UNCl in P4/nmm, (100) surface, 3.8 Å film by r2SCAN → ionization energy 4.21 eV
intermetallic TaPd$_{2}$ in Immm, (010) surface, 9.6 Å thick layer by HSE06 (remark: doubtful: it includes the strain energy of another functional's geometry) → surface energy 2.59 J/m2
Sc4RhPd2Au in R-3m, neutral Pd-on-Au antisite, 32-atom cell by r2SCAN → mean outward shift of the defect site's first shell of neighbours -0.026 Å, largest shift of a host atom 0.030 Å
magnesium zirconium fluoride (MgZrF$_{6}$) in Fm$\bar{3}$m, vanadium incorporated on the Zr sublattice, on 1 of 4 sublattice sites by HSE06 (remark: doubtful: it includes the strain energy of another functional's geometry) → substitution energy 4.46 eV